Computed values

V4Bi6SrO20 [P-1, No. 2]; HSE06; calculated bandgap energy: 4.0 eV